Hg2Cd2Se3Te (space group P3m1, no. 156) / TASK / energy at which optical absorption first reaches 10 per micrometre 2.232 eV / reflectivity R(λ = 589 nm) 22.07 % / refractive index n (λ = 589 nm) 2.703 / absorption index k at 589 nm 0.403 / refractive index n (λ = 193 nm) 2.022 / absorption index k at 193 nm 0.977
NiIr3Fe4 (space group I4/mmm, no. 139) / SevenNet-l3i5 (machine-learned potential) (remark: not the ground state; doubtful: it relaxed to a cell whose proportions differ from the given one's by over 8%) / C44 109.6 GPa / VRH Poisson's ratio 0.359 / longitudinal wave velocity of the polycrystalline aggregate 4.046 km s⁻¹ / vt (polycrystal) 1.899 km s⁻¹ / Debye temperature from elastic wave velocities 268.2 K
Ca2Ir4ZnPb3 (space group P-4m2) / PET-OMAD-S (machine-learned potential) / lowest optical phonon frequency at Γ (imaginary shown as negative) 22.23 cm⁻¹
AlRuCrHf (space group F-43m, no. 216), (111) plane strained biaxially by +1.6% / DFT-HSE06 / magnetization M 0.8 μB per atom
Pb2FeSbO6 (space group Fm-3m) / DFT-HSE06 (remark: not the ground state) / calculated band gap 2.7 eV
ScRbS2 (space group P63/mmc, no. 194) / WC / calculated band gap 1.7 eV
ScHg2RbTe4 (space group I222, no. 23), under +0.75% shear between [010] and [100] / DFT-r2SCAN / hole effective mass (harmonic mean over directions) 1.615 m0 / E_strain 0.079 meV/atom / stress in shear 0.082 GPa
Ir4CuAl3 (space group Pmmm), at 1.5 GPa / DFT-PBEsol / volume per atom 13 Å^3/atom
CrPtPdNi (space group P2/m), +1.6% biaxial strain in the (010) plane / DFT-PBEsol / distance from Pt to its farthest first-shell neighbor 2.709 Å / strain component in the direction normal to (010) -1.154 %
CdMgLi2As2 (space group P-4m2, no. 115) / PBEsol+D3(BJ) / volume per atom 19 Å^3/atom
Zn5HgS4Se2 (space group P3m1) / DFT-HSE06 / formation energy from the elements -0.8 eV per atom
P (space group R-3m, no. 166), 2 GPa / HSE06+BSE / BSE refractive index at 589 nm 2.923; vs expt.: P (cubic) at ambient pressure: refractive index 2.12 (at 589 nm)
ZrV2C2 (space group Immm) / rev-vdW-DF2 / N(E) within ~0.2 eV of EF 0.383 states/eV per atom
wurtzite MnTe (space group P63mc, no. 186), (10-10) plane strained biaxially by +1% / DFT (LDA) (remark: not the ground state) / magnetization M 2.4 μB per atom
Zn3CaO4 (space group Cm, no. 8), ordering with P1 symmetry, 46% of pairs unlike / DFT-HSE06 (remark: doubtful: a label or description may not fit the structure that was computed) / calculated band gap 3.1 eV
GaAgPdBa (space group R3m, no. 160) / SevenNet-0 (machine-learned potential) / volume per atom 26 Å^3/atom
Sn2Ge2SSeTe2 (space group R3m) / DFT-PBEsol / volume per atom 25 Å^3/atom
HfS2 (space group Pca21, no. 29) / DFT-PBEsol / Debye temperature from elastic wave velocities 322.7 K
C4H4Cl2 (space group P-1), at 6 GPa / r2SCAN+D3(BJ) / volume per atom 10 Å^3/atom
bcc U / DFT-r2SCAN / N(E) within ~0.2 eV of EF 3.088 states/eV per atom / average vF 3.684 10⁵ m/s
Ga3ZnIr4Ca2 (space group P-4m2, no. 115) / optB88-vdW / N(E) within ~0.2 eV of EF 0.339 states/eV per atom
Sn5S2SeTe2 (space group R-3m), -0.8% biaxial strain in the (0001) plane / DFT-r2SCAN / volume per atom 28 Å^3/atom
AlKSe2 (space group I-42d, no. 122), 6 GPa / MN15 / calculated lowest direct band-gap energy E_dir 5.150 eV
BaPb2Ta2O8 (space group R3m) / HSEsol / calculated lowest direct band-gap energy E_dir 4.992 eV
CoTaTi2 (space group Ama2, no. 40) / SevenNet-0 (machine-learned potential) / bulk modulus B0 171 GPa
CoTeCl (space group P21/m) / DFT (LDA) (remark: doubtful: it includes the strain energy of another functional's geometry) / formation energy from the elements -0.5 eV per atom
Y2LuHf3Ir6 (space group Immm) / DFT-r2SCAN / formation energy from the elements -0.9 eV per atom
Bi2ZrTi3P2 (space group P-6m2, no. 187), 10 GPa / HSE12s+SOC / calculated band gap 0.0 eV
MnSrAs (space group P4/nmm, no. 129), 4.5 GPa / DFT-HSE06 (remark: doubtful: it relaxed to a cell whose proportions differ from the given one's by over 8%) / C13 33.75 GPa / C33 89.67 GPa / C44 35.95 GPa / maximum site-projected spin moment 4.245 Bohr magnetons / VRH Poisson's ratio 0.226 / longitudinal wave velocity of the polycrystalline aggregate 4.653 km s⁻¹
CuCoW (space group I4mm, no. 107) / PBEsol+DMFT / largest long-lived d-shell local moment in the paramagnetic state 0.266 Bohr magnetons / maximum instantaneous local moment of a d shell 1.464 Bohr magnetons / quasiparticle mass enhancement 1/Z 1.190
Hf5Ga2Si3 (space group R-3m) / DFT-r2SCAN / volume per atom 20 Å^3/atom
AgPt2Mg4 (space group R-3m, no. 166), (0001) plane strained biaxially by -2.4% / DFT-PBEsol / N(E) within ~0.2 eV of EF 0.361 states/eV per atom / E_strain 10.92 meV/atom / mean in-plane stress (negative in compression) -3.865 GPa